First-principles data

r2SCAN+rVV10 gives an N atom (in C6H17HfN3; bonded to 2 C and Hf) of the adsorbed product of the step O-Hf(NMe2)3* + O → O-Hf(NMe2)2(NMeCH2)* + OH (earlier: Hf(NMe2)4 binds at O-H and loses NMe2 as HNMe2) on hydroxylated monoclinic HfO2(-111) surface (2.3 terminal OH/nm², 2.3 bridging OH/nm²) (coverage 0.76 per nm²) (remark: the product may have lower forms) a d_N-C of 1.45 Å, a d_N-Hf of 2.06 Å and a vertical position with respect to the top non-H surface atom prior to adsorption of 2.8 Å.